{"formula": "Al8YSr3", "sg": "R3m", "case": "vacancy-mediated Al self-diffusion, path: the easiest that leads in all three directions", "xc": "r2SCAN on a learned potential's paths", "migration barrier in all three directions [eV]": 1.23}
{"formula": "Bi2Ba2O5", "sg": "P21/c", "case": "Ba(i) migration, ion charge: 2, path: the easiest that leads in all three directions", "xc": "r2SCAN on a learned potential's paths", "migration barrier in all three directions [eV]": 0.84}